* lutetium niobate in P2/c, No. 13, (001) face, 7.8 Å film: r2SCAN+rVV10 ionisation energy 7.58 eV